Calculated properties

Sr$_{2}$Au$_{2}$Bi in P4/mbm was studied in SOGGA, where its volume per atom equals 27.3 A^3/atom.
Within HISS+SOC, a (1 0 0)-oriented surface of BaInGa$_{2}$Ge in C2 (7.2 Å thick) (remark: doubtful) is found to have a N(E) within ~0.2 eV of E$_{F}$ of 0.226 states/eV per atom.
The neutral Va$_\text{C}$ defect (site 2 of 4) in Hf$_{7}$TiC$_{8}$ in P4/mmm (32-atom supercell) was studied in PBEsol+DMFT, where its maximum PM-phase persistent d-shell moment equals 0.000 μ_B and its max. instantaneous d moment equals 1.477 μ_B.
LaYbSe2S in Cmc21 was studied in DFT (r2SCAN), where its θ$_{D}$^el equals 231.7 K.
Within DFT (PBEsol), Te substituting for S (next to 3 Cd and 3 Pb) in Pb2CdS3 in P-3m1 (1 in 27) is found to have a substitution energy E$_{sub}$ of 0.74 eV.
Within DFT (r2SCAN), the Ni$_\text{Co}$ defect (site 2 of 2) in MnFeCo$_{2}$ in I$\bar{4}$m2 (dopant: Ni, 10%) is found to have a N(E) within ~0.4 eV of E$_{F}$ of 0.954 states/eV per atom, a spin polarization near the Fermi level of -47.36 %, a total spin moment per cell of 45.42 μ_B and a maximum spin magnetic moment on a single atom of 3.238 μ_B.
Within DFT (PBEsol), the Pb$_\text{Sn}$ defect in Ta$_{3}$Sn in P4/mmm (1 in every 8 substituted) is found to have a substitution energy E$_{sub}$ of 1.23 eV.
Within rVV10, Cu3Au-type Pt$_{3}$Sn is found to have a N(E) within ~0.4 eV of E$_{F}$ of 0.347 states/eV per atom.